Calculated properties

compound  space group  theory  result
CsMgInAs2  #12  r²SCAN+rVV10  calculated bandgap energy 1.1 eV
cesium hexafluorovanadate(V) (CsVF6)  #166  r2SCAN  cesium 5p occupation number per atom 6.0; occupied Cs 5p band center relative to the valence band maximum -3.38 eV; vanadium 3d occupation number per atom 2.6; occupied V 3d band center relative to the valence band maximum -3.17 eV; fluorine 2p occupation number per atom 5.5; occupied F 2p band center relative to the valence band maximum -1.43 eV